| compound | space group | system | method | remark | result |
|---|---|---|---|---|---|
| CaMnF5 | C2/c | - | HSE06 | not the ground state | computed gap between filled and empty levels 3.101 eV; largest spin moment on one atom 3.445 μB |
| Ca3 Fe3 O14 Sb1 Si2 | P321 | neutral antimony-on-iron antisite defect, 46-atom simulation cell | PBE0-1/3 | not the ground state | computed gap between filled and empty levels 1.808 eV; net spin moment of the cell 23 μB; largest spin moment on one atom 4.144 μB |